Calculated properties

ScHfCu, (100) film, about 8 Å thick by MGGAC => vacuum work function 3.57 eV
LaZrPd<sub>2</sub>(110) surface (space group P4/mmm), 4.7 Å film by DFT (PBEsol) => vacuum work function 2.93 eV